With r2SCAN shifted to the HSE06 gap, we obtain for CuGd₃GeS₇ (No. 173) an ordinary index no at 589 nm (E ⊥ c) of 2.79 and a real part of the refractive index for E ∥ c at 589 nm of 2.71.
Calculations on ZnBa₂S₃ (No. 62) with r2SCAN+rVV10 yield an average electron effective mass of 0.49 m0.
Calculations on CsK3S2 (P-4m2) with r2SCAN+rVV10 yield an average electron effective mass of 0.38 m0.
Calculations on Sc6PN2S3 (C2/m) with r2SCAN meta-GGA yield a mean Bader atomic volume of scandium of 10.1 Å³, a mean Bader atomic volume of phosphorus of 24.2 Å³, a mean Bader atomic volume of nitrogen of 16.2 Å³ and a mean Bader atomic volume of sulfur of 23.7 Å³.
Calculations on MgSrBaSbP (No. 36) with r2SCAN+rVV10 yield a bulk modulus of 40 GPa.
With r2SCAN meta-GGA, we obtain for MgTaNbO6 (P21212) a B/G of 1.91, a longitudinal sound velocity of 6.36 km/s, a vt of 3.53 km/s, an average speed of sound of 3.93 km/s, a θD of 521 K and a glass limit of κ_lat of 1.5 W m⁻¹ K⁻¹.
Calculations on ZnPd₂Ti (No. 225) with r2SCAN meta-GGA yield a bare intraband plasma frequency ħω_p of 4.49 eV, an energy of the lowest plasmon mode of 12.06 eV, a plasmonic quality factor −ε1/ε2 at 633 nm of 0.02, a solar absorptivity of the opaque material of 43 %, a visible transmittance T_vis at a film thickness of 10 nm of 28 % and an average interband ε₂ between 800 and 2500 nm of 34.
With r2SCAN meta-GGA, we obtain for La4Ru2Zn3 (C2/m) a mean Bader atomic volume of lanthanum of 28.2 Å³, a mean Bader atomic volume of ruthenium of 23.4 Å³ and a mean Bader atomic volume of zinc of 21.1 Å³.
With r2SCAN+rVV10, we obtain for C₆H₁₀N₂O₄ (No. 72) a mean Bader atomic volume of carbon of 8.4 Å³, a mean Bader atomic volume of hydrogen of 3.0 Å³, a mean Bader atomic volume of oxygen of 15.2 Å³ and a mean Bader atomic volume of nitrogen of 14.4 Å³.
Calculations on Rb2BiNpO6 (Fm-3m) with r2SCAN meta-GGA yield a calculated bandgap energy of 0.86 eV.
Calculations on Au₃Ag₄Pt₂ (No. 12) with r2SCAN meta-GGA yield an imaginary part of the interband dielectric function at 3 eV of 9.5 and an imaginary part of the interband dielectric function at 5 eV of 5.0.
Calculations on IrSr₂Ba₃ (No. 15) with r2SCAN+rVV10 yield a NN Sr–Ir separation of 2.97 angstrom and a NN Ba–Ir separation of 3.00 angstrom.
Calculations on K2SrCeO4 (P2/m) with r2SCAN shifted to the HSE06 gap yield a long-wavelength refractive index of 1.82, an ε∞ of 3.33, a refractive index at 589 nm of 1.86, a static electronic birefringence of 0.143, an optical birefringence at 589 nm of 0.159 and a Vd of 29.
With r2SCAN meta-GGA, we obtain for RhFeTi₂ (No. 225) a Ti 3d PDOS at EF (states/eV/Ti atom) of 0.61, a Fe 3d PDOS at EF (states/eV/Fe atom) of 0.40 and a Rh 4d PDOS at EF (states/eV/Rh atom) of 0.25.
Calculations on TaCoKS₃ (No. 11) with r2SCAN meta-GGA yield an E_form of -1.14 eV/atom.
With r2SCAN+rVV10, we obtain for Cs₂B₁₂Cl₁₂ (cesium dodecachlorododecaborate) (No. 202) a calculated bandgap energy of 3.99 eV.